Simulation summary

According to r2SCAN, a Zn dopant on a Ta site (ZnTa) in Ta2C (P-3m1, trigonal) (remark: not checked against measurements) has a heat of solution of zinc (references: bulk Zn and bulk Ta) of 2.98 eV. At the PBEsol ΔSCF on r²SCAN+rVV10 geometries level, a Cl atom (bonded to Mo; one of 2 alike) of intact adsorbed MoO2Cl2 on AlN(0001) with 75% F coverage relative to the top-layer Al sites (surface coverage 1.00 nm⁻²) (remark: not checked against measurements; the slab has an unscreened polarization field; a bond of the surface opens; less sure, as electrons probably drifted into a level that the hole pulls down) shows a chemical shift ΔEb of the chlorine 2p3/2 binding energy relative to chlorine bonded to molybdenum in MoO2Cl2 vapour of -0.70 eV. According to r2SCAN, an O atom (bonded to 3 Ga; 3.08 Å from the defect) (the higher in shift of 2 such) at interstitial H (charge -1; as a hydroxyl; nearest metals Ga at 2.4 Å, Ga at 2.6 Å, Ga at 2.6 Å, Ga at 2.7 Å and Ga at 2.8 Å) in amorphous Ga2O3 (remark: not checked against measurements; a learned potential made the glass; metals trap two of the electrons; includes a lasting rearrangement of the glass; without the cell's charged background, about 0.2 eV higher per unit of positive charge; with the core hole its sign may differ) has an O 1s BE shift (initial state only) vs. mean O BE of the defect-free film of 0.12 eV and a defect-induced initial-state shift in the O 1s binding energy of the same atom of 0.32 eV. At the r²SCAN+rVV10//rev-vdW-DF2 level, Rh(CH2CHCH2)(CO)2 on H-precovered Rh(111) (9.9 H/nm²) (supercell area of 1.01 nm²) (remark: the same calculation in rev-vdW-DF2 missed its lab check on clean surfaces; the slab's lower magnetic state isn't used) shows a surface binding energy of the adsorbate, Eb (negative if bound) of -3.52 eV and a coverage-induced change in adsorption energy from the clean surface (positive if weaker) of 0.26 eV. According to r²SCAN+rVV10//rev-vdW-DF2, CH2OH adsorbed on Ru(10-15) precovered with 1.2 chd per nm² (1.69 nm² cell, chd: 1,3-cyclohexadiene) (remark: the same calculation in rev-vdW-DF2 missed its lab check on clean surfaces) has a ΔEf (vs. CH4(g), H2O(g), H2(g)) of 0.71 eV. At the rev-vdW-DF2 level, SiHCl2 coadsorbed with a pre-existing CH3 adlayer (10.3 per nm²) on Si-terminated C54-TiSi2(111) (supercell area of 1.36 nm²) (remark: this method missed its lab check on clean surfaces; the surface itself rearranges; includes a transfer of charge that depends on the cell, and is probably overstated; the layer has a lower arrangement that the search missed; may include a further rebuilding of the surface; it binds differently on the clean surface) shows a coverage-induced change in adsorption energy from the clean surface (positive if weaker) of 1.60 eV. According to r²SCAN+rVV10 with PBEsol's Born charges and ε∞, a periodic anatase TiO2/SnO2 (001) heterostructure (5 then 1 cation planes, unstressed, s.g. I-4m2, ideal-anatase setting with a ≤ b, monodomain, 0 K, at constant strain) (remark: this method missed its lab check) has a mean static relative permittivity of 45.6, an out-of-plane static dielectric constant of 20.5, a static εr (E ∥ a) of 58.1, a static permittivity in the b direction of 58.1 and an εc(0) of 20.5. At the HSE06-D3(BJ)//r²SCAN+rVV10 with a CCSD(T) cluster correction level, the reaction O-AlMe2* + H2 → O-AlHMe* + CH4 (co-reactant's ligand exchange; following O-H* + AlMe3 → O-AlMe2* + CH4; the grafted Al is bonded to one O and one OH of the surface) on α-cristobalite SiO2(101) with a single-silanol density of 4.9 nm⁻² (cell area 1.63 nm²) (remark: r2SCAN+rVV10 missed its lab check on barriers) shows a reaction barrier with respect to the adsorbed initial state of 1.95 eV, a ΔE‡ relative to separated reactants of 1.90 eV and a reverse energy barrier from the product state before desorption of 1.59 eV. At the DD-PBE0 on HSE06 geometries level, an interstitial vanadium atom in zinc-blende Si0.5Ge0.5 (F-43m, cubic) (ordered alloy, charge state +1, spin S = 2, near-Td) (remark: the ground state is unsure; a mean over unlike nuclei or directions) shows a net unpaired spin on all germanium atoms combined of 0.71 electrons, a net unpaired spin on all silicon atoms combined of 0.66 electrons and a net unpaired spin on all vanadium atoms combined of 2.62 electrons. According to HSE06, a N dopant on an O site (NO) in rhombohedral LaAlO3 (R-3c, rhombohedral) (total magnetic moment 1 μB for q = +2 and 2 μB for q = +1, metastable configuration at q = +1) (remark: one charge is never the lowest (negative U); a lower electronic state was found; from an extrapolated curve; such barriers missed their lab check, and real ones can be far lower) has a classical barrier to electron trapping by the defect in charge state +2, from configuration-coordinate curves of 0.06 eV, an electron capture barrier from Marcus theory (initial charge state +2) of 0.07 eV and a hole capture barrier from Marcus theory (initial charge state +1) of 1.75 eV. According to HSE06, H at an interstitial site in amorphous Sn-Zn oxide (Sn:Zn = 2:1 at. ratio) (averaged over sites) (remark: a learned potential made the glass; not checked against measurements; some of its traps are shallow in r2SCAN, and may ionise in a larger cell) has a total energy of the O–H configuration with two electrons trapped nearby minus that of the hydride, both at charge -1 of -1.02 eV. According to r²SCAN+rVV10, a surface Ti atom (bonded to 5 O, and to N of the adsorbate; 1.6 Å below the adsorbate-free surface's top heavy atom) beside intact adsorbed trisilylamine on surface-hydroxylated anatase TiO2(001) (4.7 OH_t/nm²) (surface coverage 0.78 nm⁻²) (remark: the real surface's full reconstruction is left out) has a Ti-O bond length (min) of 1.78 Å, a Ti-O bond length (max) of 2.04 Å and a Ti–N bond length to the adsorbate of 2.26 Å. At the r2SCAN level, a Si dangling bond (backed by two O and one Si) with added O near the interface of SiO2 on Si(001) (model 2) (0.9 Å from interface 1 on the amorphous SiO2 side) (remark: one site in one model; a nearby site is lower; a lower state of another sort isn't counted; the site was built around H, so may be tight; a lower structure may be missing; the passivant also bonds to other atoms; not checked against measurements) shows a binding energy of O relative to a free O atom (positive if bound), charge state 0 before and after binding of 6.93 eV and a binding energy of O relative to a free O atom (positive if bound), charge state -1 before and after binding of 7.27 eV. According to binary-encounter-Bethe (BEB) theory on G0W0 levels//ωB97X-D3(BJ), gaseous NiCl (name: nickel monochloride) (remark: not checked against measurements; an electronic state is unsure) has a total electron-impact ionization cross section at 10 eV of 0.0997 Å², a total electron-impact ionization cross section at 12 eV of 0.585 Å², a total electron-impact ionization cross section at 15 eV of 1.60 Å², a total electron-impact ionization cross section at 20 eV of 2.99 Å², a total electron-impact ionization cross section at 30 eV of 4.90 Å² and a total electron-impact ionization cross section at 50 eV of 6.70 Å². According to r²SCAN+rVV10//rev-vdW-DF2, the decomposition of SiHCl3* to SiCl3* + H* over silicon-terminated tetragonal MoSi2(112) with preadsorbed chlorine (8.1 atoms/nm²) (supercell area of 1.24 nm²) (remark: the same calculation in rev-vdW-DF2 missed its lab check on clean surfaces' barriers; the layer has a lower arrangement that the search missed; the surface itself rearranges; the layer rearranges into a higher form than its reference, and a lower one may exist; may include a further rebuilding of the surface) has a transition-state level on the energy profile, with the gas-phase reactant as zero of 2.06 eV. According to RPBE//rev-vdW-DF2, IrCl(CO)3* + O* → IrCl(CO)2* + CO2* on Ir(111) predosed to 7.8 O per nm² (supercell area of 1.03 nm²) (remark: the barrier may be too high, as the path starts above the reactants' lowest state; the layer rearranges into a higher form than its reference, and a lower one may exist; the barrier may be too low, as DFT didn't follow the whole path; a lower path may have been missed; DFT didn't follow the whole path) has an activation energy Ea (reference: reactants adsorbed separately) of 1.14 eV. According to r2SCAN, an O atom (bonded to 4 In at 2.13 to 2.32 Å) in amorphous oxide with a metal composition of In:Ga:Zn = 10:1:1 (melt-quench model no. 5, without defects) (remark: such values missed their lab check; a learned potential made the glass) has a ¹⁷O quadrupolar coupling constant C_Q of -0.81 MHz and a quadrupolar asymmetry of 0.85. At the PBEsol level, the band of the antisymmetric deformation of CH3 bonded to C (4 modes per cell) at the reacting site before the step O-AlMe(OiPr)* + H2O → O-Al(OH)(OiPr)* + CH4 (earlier: AlMe2(OiPr) monomer binds at O-H and loses Me as CH4) on amorphous InGaZnO4 surface model (OH coverage = 6.9 nm⁻²) (1.2 nm² surface cell) (remark: not checked against measurements; one small patch, and a learned potential made the glass) shows an integrated IR absorption intensity per cell, polarised along the surface normal of 6.5 km/mol. According to TASK on r²SCAN+rVV10 geometries, a shorted MIM structure of (001)-oriented P4mm PbTiO3 with (110)-oriented, oxygen-terminated IrO2 plates (11 cation planes thick, ending in TiO2, rutile IrO2 strained to fit the film, abrupt single-domain model) (remark: the same calculation in r2SCAN+rVV10 missed its lab check; an electrode reconstructed; a band edge is near the Fermi level in r2SCAN+rVV10, so carriers may spill into the film; includes any change in the interface's bonding) has an n-type Schottky barrier for P away from the electrode relative to P toward it of 0.58 eV. According to r²SCAN+rVV10, one N2 molecule in a-Hf2Si2O5N2 (in the limiting constriction of one cell, whose centre lies 1.81 Å from the nearest atom of the undistorted network, shortest contact 2.11 Å for N···Hf) (remark: a learned potential made the glass; bonds of the glass change; for the intact gas, which may also react with the glass) has a jump distance of 0.8 Å, a largest net host-atom displacement for the hop across the barrier of 1.8 Å, a hopping barrier for that one jump from its shallower minimum, using coarser settings of 0.23 eV and an energy barrier for that single jump from its lower-energy side at coarser settings of 0.83 eV. At the PBEsol on HSE06 geometries level, a pair made of a Zr dopant on an Al site and a Cl dopant on an O site (ZrAl–ClO) in sapphire (Al2O3) (charge 0, spin 1, about C1 symmetry, nucleus: Al with 6 O at 1.82 to 2.00 Å, 3.72 Å from the atom with the most spin) (remark: the ground state is unsure) shows a ²⁷Al quadrupolar coupling constant of -3.72 MHz and a net spin within the atom's Voronoi cell of 0.005 electrons. According to r2SCAN, a Ga atom (with a share of the trapped electrons; neighbours O at 1.88, 1.92 and 1.97 Å; nearest metal In at 2.64 Å; 1.49 Å from the defect) at an O vacancy (charge 0; the missing O was bonded to 1 In and 2 Ga; nearest metals In at 1.4 Å, Ga at 1.5 Å, Ga at 2.5 Å, In at 3.4 Å and Ga at 3.6 Å) in amorphous In-Ga-O with In:Ga = 1:5 (remark: such values missed their lab check; a learned potential made the glass) has a ⁷¹Ga quadrupole coupling constant (C_Q) of -13.1 MHz and a quadrupolar asymmetry of 0.43. At the PBEsol level, F at the Ru(0001)/TiN(111) coincidence interface with N-terminated TiN (one impurity atom per 1.01 nm², near-coincidence match of 16:13 surface cells, in-plane rotation 13.9°, misfit accommodated by straining TiN 0.3% and 0.3%) (remark: the same calculation in r2SCAN missed its lab check; an idealized interface, with no sites tried inside the TiN) shows a Rice-Wang change in work of separation per solute atom, solute on the Ru fracture surface (negative if embrittling) of -2.95 eV. According to HSE06, a-La2O3/a-SiO2 interface with a nearby oxygen vacancy (within a-La2O3, 5.8 Å beyond interface 2, first shell of 3 La) (remark: one site in one model; the glass itself may hold the carrier; this method missed its lab check) has a vertical defect level above the valence band edge of amorphous La2O3, charge state 0 to +1 of 3.50 eV, a lattice relaxation energy following the vertical 0 → +1 transition of 0.75 eV and a configuration coordinate displacement ΔQ for the +1/0 transition of 4.7 amu^½ Å.